DFT results

Crystal, Case, Functional, Remark, Result
amorphous indium gallium zinc oxide with an atomic ratio of In:Ga:Zn = 2:1:2, "O atom (bonded to 2 In, 1 Ga and 1 Zn; 3.13 Å from the defect) at an O vacancy holding one H (charge -1; as H on metal; the missing O was bonded to 3 In and 1 Ga; nearest metals Ga at 1.6 Å, In at 2.2 Å, In at 2.4 Å, In at 2.5 Å and Ga at 3.4 Å)", LAK on r2SCAN geometries, "such values missed their lab check; a learned potential made the glass; the structure isn't a minimum in HSE06; it may ionize in a larger cell; metals trap two of the electrons, and in HSE06 such forms are almost never as stable as charge +1", C_Q(¹⁷O) -2.68 MHz
the gas-phase abstraction Ru(EtCp)2 + H → Ru(cyclo[C(CHCH3)CHCHCHCH])(EtCp) + H2, -, transition-state theory with Eckart tunneling on PBE0-D3(BJ)//ωB97X-D3(BJ), not checked against measurements, log₁₀ of the rate coefficient in cm³ molecule⁻¹ s⁻¹ at 100 °C in the high-pressure limit -12.1; log₁₀ of the rate coefficient in cm³ molecule⁻¹ s⁻¹ at 200 °C in the high-pressure limit -11.8; log₁₀ of the rate coefficient in cm³ molecule⁻¹ s⁻¹ at 300 °C in the high-pressure limit -11.6; log₁₀ of the rate coefficient in cm³ molecule⁻¹ s⁻¹ at 400 °C in the high-pressure limit -11.4